Simulation summary

Crystal & Symmetry & System & Functional & Remark & Result \\
\hline
bare AlN(10-10) & - & ordered monolayer of the alcohol C12H26O (R-OH → RO* + H*, R = dodecyl, H* on a surface anion) & BEEF-vdW on rev-vdW-DF2 geometries & not checked against measurements; a small difference, which magnifies errors & differential reaction energy per molecule from 2.59 to 3.24 molecules/nm² (negative = favorable) -4.0 eV; differential reaction energy per molecule from 3.24 to 4.32 molecules/nm² (negative = favorable) -3.2 eV \\
amorphous 1:4:1 indium-gallium-zinc oxide & - & In atom (neighbours O at 2.01, 2.05, 2.07 and 2.08 Å; nearest metal Ga at 3.16 Å; 3.41 Å from the defect) at an O vacancy holding one H (charge 0; as H on metal; the missing O was bonded to 3 Ga; nearest metals Ga at 1.8 Å, Ga at 2.1 Å, Ga at 2.3 Å, Zn at 2.8 Å and Ga at 3.1 Å) & HSE06 on r2SCAN geometries & not checked against measurements; a learned potential made the glass; this method's Ga and In couplings were 30 to 70% too small in two measured radicals; the isotropic part lacks core polarization; this form is never the stable one in HSE06 & isotropic ¹¹⁵In HFCC 115 MHz; ¹¹⁵In HFCC (smallest-magnitude principal component) 113 MHz; principal value of A(¹¹⁵In) with the second-largest magnitude 113 MHz; largest-magnitude principal value of the ¹¹⁵In hyperfine tensor 119 MHz \\
bixbyite In$_{2}$O$_{3}$ & - & gallium at the indium position complexed with magnesium at the indium position, charge 0, spin 1/2, on the In site with 6 O at a mean 2.18 Å and the In site with 6 O at a mean 2.19 Å, about C1 symmetry, nucleus: In with 6 O at 2.18 to 2.20 Å, 3.78 Å from the atom with the most spin & r2SCAN on HSE06 geometries & a lower, rearranged state exists; the isotropic part lacks core polarization & ¹¹⁵In isotropic hyperfine constant -35.6 MHz; ¹¹⁵In dipolar hyperfine coupling T (A∥ = A$_{iso}$ + 2T) -0.78 MHz \\
amorphous Ga$_{2}$O$_{3}$ (a-Ga$_{2}$O$_{3}$) & - & Ga atom (bonded to 4 O; 2.96 Å from the defect) at an O vacancy (charge +2; the missing O was bonded to 3 Ga; nearest metals Ga at 1.9 Å, Ga at 2.2 Å, Ga at 2.9 Å, Ga at 3.0 Å and Ga at 3.2 Å) & r²SCAN & such values missed their lab check; a learned potential made the glass; includes a lasting rearrangement of the glass & ⁷¹Ga NMR quadrupolar coupling parameter C_Q 19.0 MHz; quadrupolar asymmetry 0.09 \\
otherwise clean germanium (001)-(2×1) surface & - & reaction SiCl3* → SiCl2* + Cl* (decomposition of an adsorbed fragment; the group's Cl moves to a surface Ge atom that is two bonds from its site, and its Si atom bonds to a surface Ge atom that is two bonds from its site) at the two atoms of one dimer (Ge-SiCl3 and Ge-Cl), surface supercell of 2.56 nm² & rev-vdW-DF2//r2SCAN+rVV10 & r2SCAN+rVV10 missed its lab check on barriers; a state with two lone dangling bonds may have a lower, spin-polarized form; the saddle may be that of another motion & forward activation energy 1.06 eV; E$_{a}$,rev 0.41 eV \\
TaN & P-6m2, #187 & rhenium at an interstitial site & optB86b-vdW on r2SCAN geometries & not checked against measurements & solution energy of Re relative to bulk Re 13.54 eV \\
initially bare β-Si$_{3}$N$_{4}$(10-10) surface at an adsorbed H coverage of 9.1 nm⁻² & - & removal of one surface atom as NH3(g), cell area 1.32 nm² & RPBE//r2SCAN+rVV10 & not checked against measurements; a rebuilt layer, which a real surface needn't reach; an upper bound & minimum removal energy over the sites sampled, any ligands coming from the surface 5.27 eV \\
Cr at the coincidence interface of Mo(110) with Ta-terminated WC-type TaN(0001) & - & one solute atom per 1.05 nm², matched at 15:14 surface cells, rotated by 0.4°, TaN strained by 1.4% and -0.7% & r²SCAN & not checked against measurements; an idealized interface, with no sites tried inside the TaN; the host has moments that may be an artifact & solute segregation energy to the free Mo fracture surface relative to a substitutional site in bulk Mo (negative if bound) -0.37 eV \\
bare (111)-oriented silver surface & - & ordered monolayer of the phosphonic acid C18H39O3P (R-PO(OH)2 → RPO3* + H2, R = octadecyl), surface density 3.47 molecules per nm², 1 in each cell & rev-vdW-DF2 & - & number of gauche defects in the tails 0 per cell; average number of bonds anchoring the adsorbate to the surface 6 per molecule; mean molecule–substrate oxygen–silver bond distance 2.36 Å \\
amorphous 3:2:1 indium-gallium-zinc oxide & - & O atom (of those within 4 Å) whose 1s level changes most at an O vacancy (charge +2) & LAK with a full core hole on r2SCAN geometries & such values missed their lab check; a learned potential made the glass; some sites aren't minima in HSE06; some sites include a lasting rearrangement of the glass & change in centroid energy of an atom's O K-edge absorption on introducing the defect, average of 36 sites -0.09 eV; shift in the center of gravity of the O K-edge absorption spectrum relative to the same atom in the defect-free structure, lowest value among 36 sites -0.52 eV; O K-edge XAS center-of-mass shift relative to the same atom with no defect (top of the range over 36 sites) 0.43 eV; spread (1 s.d.) of the shift in the centre of gravity of the O K-edge absorption among 36 sites 0.22 eV; mean O K-edge XAS centroid shift for the 4 sites bonded to 2 In and 1 Ga, relative to the same atom in the defect-free structure -0.04 eV; per-atom defect-induced shift of the O K-edge centroid, averaged over the 5 O sites coordinated by 2 In, 1 Ga and 1 Zn -0.10 eV \\
antipolar orthorhombic (Pbca) Hf0.25Zr0.75O2 with Ca on 6.25% of the cation sites and compensating vacancies on 3.12% of the O sites & - & stress-free, one quasi-random Zr23Hf7Ca2O62 cell & HSE06 on r2SCAN+rVV10 geometries & not checked against measurements & E$_{HOMO}$ − E$_{HOMO}$(polar Pca2_1 phase), anion-aligned -0.12 eV; CBM position referenced to the CBM of the polar Pca21 phase, using anion alignment 0.01 eV \\
gaseous As(NMe2)3 & - & name: tris(dimethylamino)arsine & G0W0@ωB97X-D3(BJ)//ωB97X-D3(BJ) & - & electron binding energy of occupied level 13, numbered downward from the highest with degenerate levels taken together 14.9 eV; electron binding energy of occupied level 14, numbered downward from the highest with degenerate levels taken together 15.3 eV; electron binding energy of occupied level 15, numbered downward from the highest with degenerate levels taken together 15.7 eV; electron binding energy of occupied level 16, numbered downward from the highest with degenerate levels taken together 16.0 eV; electron binding energy of occupied level 17, numbered downward from the highest with degenerate levels taken together 16.0 eV; electron binding energy of occupied level 18, numbered downward from the highest with degenerate levels taken together 18.0 eV \\
one In atom on free-standing monolayer h-BN with a single B vacancy, at 2% biaxial tension & - & - & r2SCAN+rVV10 & this method missed its lab check & most favourable site energy, adatom on the perfect sheet taken as zero -5.63 eV; energy relative to an adatom on the pristine sheet at the transition state for passing through -4.92 eV \\
substitutional Ga on an Hf site near the amorphous HfO$_{2}$/amorphous In$_{3}$GaZn$_{2}$O$_{8}$ interface & - & within a-In$_{3}$GaZn$_{2}$O$_{8}$, 0.1 Å beyond interface 1, first shell of 6 O & HSE & one site in one model; a metastable level; the glass itself may hold the carrier; involves a charge at which the stack's own anions bond to each other; this method missed its lab check; includes rebonding & offset ΔQ of the potential energy minima in the configuration coordinate diagram, +1/0 5.2 amu^½ Å \\
amorphous Ga-Zn-O with Ga:Zn = 1:2 & - & Zn atom (with a share of the trapped electrons; neighbours O at 1.97, 2.05 and 2.22 Å; nearest metal Zn at 2.34 Å; 2.39 Å from the defect) at interstitial H (charge -1; as a hydroxyl; nearest metals Zn at 2.2 Å, Zn at 2.4 Å, Zn at 2.4 Å, Zn at 2.4 Å and Zn at 2.7 Å) & r2SCAN ΔSCF & not checked against measurements; a learned potential made the glass; metals trap two of the electrons, and in HSE06 such forms are almost never as stable as charge +1; includes a lasting rearrangement of the glass; without the cell's charged background, about 0.2 eV higher per unit of positive charge & Zn 2p XPS binding energy shift vs. the mean over Zn atoms in the defect-free film -0.40 eV \\
pristine (10-10) surface of wurtzite ZnO & - & ordered monolayer of the carboxylic acid C12H24O3 (R-COOH → RCOO* + H*, R = 11-hydroxyundecyl, H* on a surface anion) & BEEF-vdW on rev-vdW-DF2 geometries & this kind of calculation missed its lab check & optimal packing density among 2.98, 3.98 and 4.47 (lowest energy per molecule) 2.98 molecules/nm² \\
fluorine substituting for oxygen in amorphous indium zinc oxide with In:Zn = 2:1 & - & averaged over sites & r²SCAN & a learned potential made the glass; not checked against measurements; a lower hop is often missed; one hop doesn't show how mobile it is; the sites that gave a value needn't be typical & lowest single-hop migration barrier of F, charge +1 1.26 eV \\
α-cristobalite SiO$_{2}$(101) with a single-silanol surface concentration of 4.9 × 10¹⁴ cm⁻² & - & reaction O-H* + SiMe4 → O-SiMe3* + CH4 (first ligand exchange), simulation cell of area 1.63 nm² & HSE06-D3(BJ)//r2SCAN+rVV10 & - & vacuum-aligned lowest empty level of the slab after reaction and purge of any gaseous product -1.21 eV \\
amorphous Ga-Zn-O with Ga:Zn = 1:1 & - & Zn atom (bonded to 3 O; to 4 O without the defect; 1.72 Å from the defect) at an O vacancy (charge 0; the missing O was bonded to 1 Ga and 2 Zn; nearest metals Ga at 1.5 Å, Zn at 1.6 Å, Zn at 1.7 Å, Zn at 3.5 Å and Zn at 3.6 Å) & LAK on r2SCAN geometries & such values missed their lab check; a learned potential made the glass & ⁶⁷Zn quadrupolar coupling constant C_Q -14.9 MHz \\
substitutional S on the Ir site at the Σ3 (112)[1-10] symmetric tilt grain boundary of CsCl-type IrAl & - & one segregated atom for every 0.88 nm² of boundary & GGA-PBEsol & not checked against measurements & lowest segregation energy, referenced to a substitutional site in bulk IrAl (negative values favour segregation) -1.00 eV \\
amorphous In-Ga-O with In:Ga = 1:2 & - & O atom (bonded to 3 Ga; 3.34 Å from the defect) at interstitial H (charge -1; as a hydroxyl; nearest metals Ga at 2.5 Å, Ga at 2.6 Å, In at 2.9 Å, In at 3.1 Å and Ga at 3.3 Å) & r²SCAN & such values missed their lab check; a learned potential made the glass; it may ionize in a larger cell; metals trap two of the electrons, and in HSE06 such forms are almost never as stable as charge +1 & ¹⁷O C_Q 4.60 MHz; quadrupolar asymmetry 0.79 \\
fluorine-terminated m-HfO$_{2}$(001) with a bridging F density of 7.6 nm⁻² & - & Cl atom (bonded to Cl) of intact adsorbed Cl2, surface coverage 0.95 nm⁻² & PBEsol ΔSCF on r2SCAN+rVV10 geometries & its lab check passed, but had no case like this; one of several forms of this termination; the surface is metastable, as it has a lower form; less sure, as electrons probably drifted into a level that the hole pulls down & E$_{B}$(Cl 2p3/2) (adsorbate-free surface E$_{vac}$ = 0, calibrated to one experimental line) 205.74 eV \\
the gas-phase dissociative electron attachment e⁻ + Fe(C6H6)(C4H6) → Fe(C6H6)⁻ + 1,3-C4H6 & - & ligand: butadiene & B2GP-PLYP-D3(BJ)//ωB97X-D3(BJ) & not checked against measurements; the double hybrid and the other functionals disagree; a ground state's spin is unsure & minimum energy thermochemically required for the reaction at 0 K 3.65 eV \\
gas-phase ion-pair formation e⁻ + Mg(NEtMe)2 → Mg(NEtMe)⁻ + NEtMe⁺ (rearranged) + e⁻ & - & - & ωB97M-V//ωB97X-D3(BJ) & not checked against measurements & minimum energy thermochemically required for the reaction at 0 K 7.07 eV \\
hexagonal La2O3 & P-3m1 & N on O's site next to Si on La's site, charge +2, at a 4-fold site of O, C1 symmetry, local vibrational mode: the 2nd highest of 5, shared by the defect's N and Si & HSE06 at r2SCAN's lattice & its lab check passed, but had no case like this & harmonic wavenumber 898 1/cm \\
CH$_{3}$CHCH$_{2}$* dissociation to CH$_{2}$CHCH$_{2}$* + H* on CO/Ir(211) with 7.3 CO species/nm² & - & A = 1.09 nm² & harmonic transition-state theory on RPBE//rev-vdW-DF2 & the layer rearranges into a higher form than its reference, and a lower one may exist; the layer has a lower arrangement that the search missed; the barrier may be too high, as the path starts above the reactants' lowest state & log10 of the forward rate constant in s⁻¹ at 200 °C 7.2; log10 of the forward rate constant in s⁻¹ at 300 °C 8.1; log10 of the forward rate constant in s⁻¹ at 400 °C 8.8 \\
Ce_Sn-doped Zn$_{2}$SnO$_{4}$ (P$_{4122}$) at 6.25% Sn-site occupancy, 7.7×10²⁰ cm⁻³ & - & periodic charge-neutral doping, pristine r2SCAN lattice constants, SOC not included & LAK on r2SCAN geometries & the same calculation in HSE06 missed its lab check; other states lie between the host-like edges & calculated bandgap shift upon doping, measured between the host-like band edges 0.098 eV \\
amorphous 1:1:2 indium-gallium-zinc oxide & - & Zn atom (bonded to 4 O; 3.31 Å from the defect) at an O vacancy with one H 3.4 Å away (charge -1; as H on metal; the missing O was bonded to 1 Ga and 3 Zn; the metals nearest to the vacant site are Zn at 1.5 Å, Ga at 1.6 Å, Zn at 2.8 Å, Zn at 3.3 Å and Zn at 3.4 Å) & r²SCAN & such values missed their lab check; a learned potential made the glass; metals trap two of the electrons, and in HSE06 such forms are almost never as stable as charge +1 & ⁶⁷Zn quadrupolar coupling constant C_Q 22.7 MHz; quadrupolar asymmetry 0.66 \\
In$_{2}$Se$_{2}$Te quintuple layer of α-In$_{2}$Se$_{3}$ type (Se-In-Te-In-Se from the top) & - & in a form with sixfold metals and the middle anion off-centre, on its own relaxed lattice & r2SCAN+rVV10 & not checked against measurements & energy relative to the polar phase -66.59 meV per 5-atom cell \\
HfZrO$_{4}$ & Pc, #7 & fluorine at the oxygen position complexed with titanium at the hafnium position, polar orthorhombic phase, Hf and Zr in alternate (001) planes, charge +2, spin 1/2, on the O site with 1 Hf and 2 Zr at a mean 2.11 Å, about C1 symmetry, nucleus: Zr with 7 O at 2.02 to 2.36 Å, 2.36 Å from the atom with the most spin & r2SCAN on HSE06 geometries & hardly checked against measurements for such a metal; the isotropic part lacks core polarization; in a test radical the isotropic part was over 25% off the all-electron value & ⁹¹Zr anisotropic hyperfine coupling constant b (A∥ = a + 2b) -0.63 MHz \\
the gas-phase dissociative ionization e⁻ + PH(NMe2) → PH + NMe2⁺ (rearranged) + 2 e⁻ & - & - & r2SCAN-D4//ωB97X-D3(BJ) & not checked against measurements & minimum energy thermochemically required for the reaction at 0 K 8.73 eV \\
NaCl & Fm-3m & in shear on (110) along [1-10], other stresses relaxed & r²SCAN & past the first instability in r2SCAN & stored elastic energy under 20.1% shear deformation 53.1 meV atom⁻¹; stored elastic energy under 21% shear deformation 56.7 meV atom⁻¹; stored elastic energy under 22.4% shear deformation 62.7 meV atom⁻¹; stored elastic energy under 24.5% shear deformation 71.1 meV atom⁻¹; stored elastic energy under 28% shear deformation 85.4 meV atom⁻¹ \\